amorphous InGaZnO4 (a-InGaZnO4), O atom (bonded to 1 In and 2 Ga; 3.43 Å from the defect) at interstitial H (charge +1; as a hydroxyl; nearest metals Ga at 2.5 Å, Zn at 2.5 Å, Zn at 2.7 Å, Ga at 2.8 Å and Ga at 3.0 Å); r²SCAN (remark: not checked against measurements; a learned potential made the glass; includes a lasting rearrangement of the glass; without the cell's charged background, about 0.2 eV higher per unit of positive charge; with the core hole its sign may differ); initial-state O 1s binding-energy shift (relative to its element's mean in the defect-free film) -0.38 eV; initial-state O 1s binding-energy shift (relative to the same atom without the defect) -0.09 eV
amorphous oxide of In and Zn in the atomic ratio 1:1, O atom (bonded to 3 In; 3.32 Å from the defect) at interstitial H (charge +1; as a hydroxyl; nearest metals In at 2.3 Å, Zn at 2.5 Å, In at 2.6 Å, In at 2.6 Å and In at 2.9 Å); r²SCAN (remark: not checked against measurements; a learned potential made the glass; without the cell's charged background, about 0.2 eV higher per unit of positive charge; with the core hole its sign may differ); initial-state O 1s binding-energy shift (relative to its element's mean in the defect-free film) -0.46 eV; initial-state O 1s binding-energy shift (relative to the same atom without the defect) -0.02 eV
amorphous oxide of In and Ga in the atomic ratio 1:5, O atom (bonded to 1 In and 2 Ga; 2.90 Å from the defect) at an O vacancy (charge 0; the missing O was bonded to 3 Ga; nearest metals Ga at 1.5 Å, Ga at 1.6 Å, Ga at 2.2 Å, Ga at 3.5 Å and Ga at 3.9 Å); r²SCAN (remark: not checked against measurements; a learned potential made the glass; with the core hole its sign may differ); initial-state O 1s binding-energy shift (relative to its element's mean in the defect-free film) -0.21 eV; initial-state O 1s binding-energy shift (relative to the same atom without the defect) -0.12 eV
amorphous In-Ga-Zn-O (In:Ga:Zn = 2:1:1), O atom (bonded to 3 In; 3.20 Å from the defect) at an O vacancy holding one H (charge +1; as H on metal; the missing O was bonded to 3 In and 1 Zn; nearest metals Zn at 1.9 Å, In at 2.1 Å, In at 2.5 Å, In at 2.6 Å and Zn at 3.5 Å); r²SCAN (remark: not checked against measurements; a learned potential made the glass; without the cell's charged background, about 0.2 eV higher per unit of positive charge; with the core hole its sign may differ); initial-state O 1s binding-energy shift (relative to its element's mean in the defect-free film) -0.28 eV; initial-state O 1s binding-energy shift (relative to the same atom without the defect) 0.15 eV
amorphous In-Ga-Zn-O (In:Ga:Zn = 10:1:1), O atom (bonded to 3 In; to 4 In without the defect; 2.19 Å from the defect) at an O vacancy (charge 0; the missing O was bonded to 3 In; nearest metals In at 1.3 Å, In at 1.9 Å, In at 2.5 Å, In at 3.6 Å and In at 3.6 Å); r²SCAN (remark: not checked against measurements; a learned potential made the glass; includes a lasting rearrangement of the glass; with the core hole its sign may differ); initial-state O 1s binding-energy shift (relative to its element's mean in the defect-free film) -0.28 eV; initial-state O 1s binding-energy shift (relative to the same atom without the defect) 0.07 eV
amorphous In-Ga-Zn-O (In:Ga:Zn = 4:1:1), O atom (bonded to 2 In and 1 Ga; 3.94 Å from the defect) at interstitial H (charge +1; as a hydroxyl; nearest metals In at 2.4 Å, In at 2.6 Å, In at 2.7 Å, Zn at 2.7 Å and In at 3.1 Å); r²SCAN (remark: not checked against measurements; a learned potential made the glass; without the cell's charged background, about 0.2 eV higher per unit of positive charge; with the core hole its sign may differ); initial-state O 1s binding-energy shift (relative to its element's mean in the defect-free film) 0.14 eV; initial-state O 1s binding-energy shift (relative to the same atom without the defect) 0.12 eV
amorphous In-Ga-Zn oxide (In:Ga:Zn = 3:1:2), O atom (bonded to 2 In and 2 Zn; 3.36 Å from the defect) at interstitial H (charge -1; as H on metal; nearest metals Zn at 1.8 Å, In at 1.8 Å, Ga at 2.3 Å, Zn at 2.6 Å and In at 3.5 Å); r²SCAN (remark: not checked against measurements; a learned potential made the glass; usually not the lowest form at this charge; without the cell's charged background, about 0.2 eV higher per unit of positive charge; with the core hole its sign may differ); initial-state O 1s binding-energy shift (relative to its element's mean in the defect-free film) 0.10 eV; initial-state O 1s binding-energy shift (relative to the same atom without the defect) 0.00 eV
amorphous In-Ga-Zn-O (In:Ga:Zn = 3:1:1), O atom (bonded to 3 In; 3.98 Å from the defect) at an O vacancy holding one H (charge -1; as H on metal; the missing O was bonded to 2 In and 1 Ga; nearest metals Ga at 1.9 Å, In at 2.2 Å, In at 2.5 Å, In at 3.5 Å and In at 3.7 Å); r²SCAN (remark: not checked against measurements; a learned potential made the glass; it may ionize in a larger cell; metals trap two of the electrons, and in HSE06 such forms are almost never as stable as charge +1; without the cell's charged background, about 0.2 eV higher per unit of positive charge; with the core hole its sign may differ); initial-state O 1s binding-energy shift (relative to its element's mean in the defect-free film) -0.51 eV; initial-state O 1s binding-energy shift (relative to the same atom without the defect) 0.02 eV
amorphous In-Ga-Zn-O (In:Ga:Zn = 1:3:2), O atom (bonded to 1 In, 1 Ga and 1 Zn; 2.87 Å from the defect) at interstitial H (charge -1; as a hydroxyl; nearest metals Ga at 2.4 Å, Zn at 2.6 Å, In at 2.9 Å, Zn at 3.0 Å and Zn at 3.0 Å); r²SCAN (remark: not checked against measurements; a learned potential made the glass; metals trap two of the electrons, and in HSE06 such forms are almost never as stable as charge +1; includes a lasting rearrangement of the glass; without the cell's charged background, about 0.2 eV higher per unit of positive charge; with the core hole its sign may differ); initial-state O 1s binding-energy shift (relative to its element's mean in the defect-free film) 0.12 eV; initial-state O 1s binding-energy shift (relative to the same atom without the defect) 0.18 eV
amorphous In-Zn oxide (In:Zn = 1:3), O atom (bonded to 2 In and 2 Zn; 3.08 Å from the defect) at an O vacancy (charge +2; the missing O was bonded to 2 In and 2 Zn; nearest metals Zn at 1.8 Å, Zn at 2.4 Å, In at 2.6 Å, Zn at 2.6 Å and In at 2.7 Å); r²SCAN (remark: not checked against measurements; a learned potential made the glass; without the cell's charged background, about 0.2 eV higher per unit of positive charge; with the core hole its sign may differ); initial-state O 1s binding-energy shift (relative to its element's mean in the defect-free film) -0.23 eV; initial-state O 1s binding-energy shift (relative to the same atom without the defect) 0.07 eV
amorphous In-Ga-Zn-O (In:Ga:Zn = 1:3:6), O atom (bonded to 2 Ga and 1 Zn; 3.95 Å from the defect) at an O vacancy holding two H (charge +2; as one H on metal and a hydroxyl; the missing O was bonded to 1 Ga and 3 Zn; nearest metals Ga at 1.8 Å, Zn at 2.1 Å, Zn at 2.3 Å, Zn at 2.8 Å and Zn at 3.3 Å); r²SCAN (remark: not checked against measurements; a learned potential made the glass; the structure isn't a minimum in HSE06; without the cell's charged background, about 0.2 eV higher per unit of positive charge; with the core hole its sign may differ); initial-state O 1s binding-energy shift (relative to its element's mean in the defect-free film) -0.28 eV; initial-state O 1s binding-energy shift (relative to the same atom without the defect) -0.01 eV
amorphous In-Ga-Zn-O (In:Ga:Zn = 1:1:2), O atom (bonded to 4 Zn; 3.12 Å from the defect) at an O vacancy (charge +2; the missing O was bonded to 2 Ga and 1 Zn; nearest metals Ga at 2.1 Å, Zn at 2.4 Å, Zn at 3.1 Å, Ga at 3.2 Å and Zn at 3.5 Å); r²SCAN (remark: not checked against measurements; a learned potential made the glass; without the cell's charged background, about 0.2 eV higher per unit of positive charge; with the core hole its sign may differ); initial-state O 1s binding-energy shift (relative to its element's mean in the defect-free film) 0.09 eV; initial-state O 1s binding-energy shift (relative to the same atom without the defect) 0.27 eV